[ωB97M-V//ωB97X-D3(BJ)] GeH(OH)2⁺ + OH + 2e⁻ channel in electron ionization of gas-phase GeH(OH)3 (remark: not checked against measurements): reaction threshold energy from thermochemistry at 0 K = 11.90 eV